{"compound": "BaPb3V2O8", "space_group": "Amm2", "method": "r2SCAN", "remark": "doubtful: the cell and its end members may not have kept one structure", "energy of mixing from Ba2VO4 and Pb2VO4 in the I4/mmm structure [meV/atom]": -5.062}